First-principles data

Y₂RhZn₂ in C2/c was studied in r²SCAN, where its field gradient Vzz (Y) equals 5.13 ×10²¹ V/m², its field gradient's asymmetry (Y) equals 0.98, its field gradient Vzz (Rh) equals -4.11 ×10²¹ V/m², its field gradient's asymmetry (Rh) equals 0.02, its field gradient Vzz (Zn) equals 4.32 ×10²¹ V/m² and its field gradient's asymmetry (Zn) equals 0.83.
BiCo₄O₈ in C2/m was studied in r2SCAN+U, where its energy of formation equals -1.1 eV per atom.
Within r²SCAN, Ba₂Pd₄Sn₃As in P4̄m2 is found to have a states at Fermi level with spin-orbit coupling of 0.49 per eV per atom.
CsAgAcBr₅ in C2/c was studied in r2SCAN+rVV10, where its nearest neighbours (Ag–Br) equals 2.69 Å, its nearest neighbours (Ac–Br) equals 3.01 Å and its nearest neighbours (Cs–Br) equals 3.52 Å.
LaAu₂InSn in P4/nmm was studied in r²SCAN, where its nearest neighbours (Au–Sn) equals 2.63 Å, its nearest neighbours (Au–In) equals 2.77 Å and its nearest neighbours (La–Sn) equals 3.47 Å.
Within r2SCAN+U, K₄AcNp₃O₁₂ in C2/m is found to have an energy above hull of 35 meV/atom and a density of 6.45 g/cm³.
Mn₂Rh₅CuB₂ in P4/mbm was studied in r²SCAN, where its electrons per atom (filled shells, Mn 3d) equals 5.4, its band centre from the Fermi level (filled shells, Mn 3d) equals -3.00 eV, its electrons per atom (filled shells, Rh 4d) equals 8.3, its band centre from the Fermi level (filled shells, Rh 4d) equals -2.85 eV, its electrons per atom (filled shells, Cu 3d) equals 9.7 and its band centre from the Fermi level (filled shells, Cu 3d) equals -2.46 eV.
Within r²SCAN, Gd₃Y₅O₁₂ in P1 is found to have a hole mass (at 11° from [1−1−1]) of 4.7 m_e, a hole mass (at 18° from [101]) of 5.7 m_e and a hole mass (at 6° from [110]) of 14 m_e.